DFT results

At the rev-vdW-DF2 level, NiTe2 (space group P-3m1, No. 164) (constrained to the PtTe2 lattice) (remark: doubtful) shows an unscreened plasma energy averaged over polarisation directions of 4.506 eV and a ħω_p,ab of 4.668 eV. According to DFT (PBEsol), Ag2Al2Cu (space group I4/mmm, No. 139) (constrained to the Co2CuAl2 lattice) has an unscreened plasma energy averaged over polarisation directions of 7.037 eV, a ħω_p,ab of 7.246 eV, an intraband plasma frequency ω_p (E ∥ c) of 6.599 eV, a (ρλ)_avg over directions of 10.97 10⁻¹⁶ Ω m², a ρλ perpendicular to the c-axis of 10.33 10⁻¹⁶ Ω m² and a ρ_0 × λ (∥ c) of 12.52 10⁻¹⁶ Ω m². According to DFT (PBEsol), anti-CdI2-type CTa2 (remark: doubtful) has an unscreened plasma energy averaged over polarisation directions of 3.594 eV and a ħω_p,ab of 3.499 eV. At the DFT (PBEsol) level, full-Heusler Co2GeMn (constrained to the MnCo2Si lattice) shows an unscreened plasma energy averaged over polarisation directions of 4.797 eV and a (ρλ)_avg over directions of 12.49 10⁻¹⁶ Ω m². At the DFT (PBE) level, Al2TiW (space group P4/mmm, No. 123) shows an unscreened plasma energy averaged over polarisation directions of 4.886 eV, a ħω_p,ab of 4.668 eV, an intraband plasma frequency ω_p (E ∥ c) of 5.294 eV, a (ρλ)_avg over directions of 10.81 10⁻¹⁶ Ω m², a ρλ perpendicular to the c-axis of 11.13 10⁻¹⁶ Ω m² and a ρ_0 × λ (∥ c) of 10.23 10⁻¹⁶ Ω m². According to DFT (PBE), Au3Cd (space group Pm-3m, No. 221) has an unscreened plasma energy averaged over polarisation directions of 8.314 eV and a (ρλ)_avg over directions of 9.161 10⁻¹⁶ Ω m². At the DFT (PBE) level, L12 Rh3Ti shows an unscreened plasma energy averaged over polarisation directions of 5.960 eV, a (ρλ)_avg over directions of 6.979 10⁻¹⁶ Ω m², a VRH Poisson's ratio of 0.269, a polycrystalline longitudinal sound velocity of 6.206 km s⁻¹, a polycrystalline transverse sound velocity of 3.489 km s⁻¹ and a Debye temperature from elastic wave velocities of 476.8 K. Measurements on Rh3Ti (Pm-3m) find a Debye temperature of 526 K (calorimetric). According to DFT (PBE), TiTaRu2 (space group Fm-3m) has an unscreened plasma energy averaged over polarisation directions of 4.877 eV, a (ρλ)_avg over directions of 9.687 10⁻¹⁶ Ω m², a VRH Poisson's ratio of 0.357, a polycrystalline longitudinal sound velocity of 5.340 km s⁻¹, a polycrystalline transverse sound velocity of 2.515 km s⁻¹ and a Debye temperature from elastic wave velocities of 339.3 K.